We ran transition-state theory on optB88-vdW//r2SCAN+rVV10 on the reaction HfCp(NMe2)3 → Hf(C5H5)(NMe2)2* + NMe2* (HfCp(NMe2)3 = (cyclopentadienyl)tris(dimethylamido)hafnium) at a full inhibitor layer of thiophene (bound by thiophene → C4H4S*; 2.5 per nm²) on bare (0001) face of ruthenium (at a gas pressure of 10 Pa, in a 1.57 nm² simulation cell) (remark: not checked against measurements; with estimated vibrations) and found that its log10 of the rate constant of the reaction from the adsorbed state in s⁻¹ (250 °C) is -13.6.
We ran transition-state theory on rev-vdW-DF2//r2SCAN+rVV10 on the reaction O-H* + HfCp2Me2 → O-Hf(C5H5)2Me* + CH4 (HfCp2Me2 = bis(cyclopentadienyl)dimethylhafnium) at a full inhibitor layer of acetic acid (bound by AcOH + OH* → C2H3O2* + H2O; 3.4 per nm²) on a-SiO2 slab with 4.1 surface OH per nm² (at a gas pressure of 10 Pa, in a 1.45 nm² simulation cell) (remark: not checked against measurements; one patch of a glass that a learned potential made; the slab has a lower form; with estimated vibrations) and found that its log10 of the rate constant of the reaction from the adsorbed state in s⁻¹ (250 °C) is -2.7.
When the reaction O-[C4H12NSi]* + AlMe2(OiPr) → O-AlMe(OiPr)* + [C4H12NSi]Me (AlMe2(OiPr) = isopropoxodimethylaluminium) at a full inhibitor layer of bis(dimethylamino)dimethylsilane (bound by SiMe2(NMe2)2 + H* → SiC4H12N* + C2H7N; 1.8 per nm²), less one molecule per cell, on a-Al2O3 slab with 7.2 surface OH per nm² (at a gas pressure of 10 Pa, in a 1.11 nm² simulation cell) is calculated with transition-state theory on rev-vdW-DF2//r2SCAN+rVV10 (remark: not checked against measurements; from a constrained structure, not a true saddle; one patch of a glass that a learned potential made; other bonds change too; the slab has a lower form; with estimated vibrations), the log10 of the rate constant of the reaction from the adsorbed state in s⁻¹ (250 °C) is -3.7.
We ran transition-state theory on HSE06-D3(BJ)//r2SCAN+rVV10 on the reaction [C2H3O2]* + TiCl4 → Cl* + [C2H3O2]TiCl3 at a full inhibitor layer of acetic acid (bound by AcOH + NH2* → C2H3O2* + NH3; 4.3 per nm²), less one molecule per cell, on amorphous Si3N4 film surface with NH2 and NH site densities of 4.3 and 4.3 nm⁻², respectively (at a gas pressure of 10 Pa, in a 1.16 nm² simulation cell) (remark: not checked against measurements; its edge-sharing tetrahedra may be unusually reactive; one patch of a glass that a learned potential made; the slab has a lower form; with estimated vibrations) and found that its log10 of the rate constant of the reaction from the adsorbed state in s⁻¹ (250 °C) is -8.1.